Computed values

regular Si-Si bond with added H and OH near the interface of nitrided SiO2 on Si(001), z = 1.2 Å into Si, with z = 0 at interface 1 | hybrid DFT (HSE06) (remark: one site in one model; a lower structure may be missing; not checked against measurements) | binding energy (positive if bound) relative to a free H atom and a free OH radical (charge 0 before and after): 5.77 eV | binding energy (positive if bound) relative to a free H atom and a free OH radical (Fermi level at the VBM of Si): 5.77 eV | binding energy (positive if bound) relative to a free H atom and a free OH radical (Fermi level at mid-gap of Si): 5.77 eV | binding energy (positive if bound) relative to a free H atom and a free OH radical (Fermi level at the CBM of Si): 5.77 eV
an O vacancy with added H and OH near the interface of amorphous SiO2 on amorphous InGaZnO4 (model 2), 1.7 Å into the amorphous SiO2 from interface 1 | DFT (r2SCAN) (remark: one site in one model; includes a wider rearrangement of the stack; a lower structure may be missing; not checked against measurements) | binding energy (positive if bound) relative to a free H atom and a free OH radical (Fermi level at the VBM of amorphous InGaZnO4): 5.43 eV | binding energy (positive if bound) relative to a free H atom and a free OH radical (Fermi level at mid-gap of amorphous InGaZnO4): 6.94 eV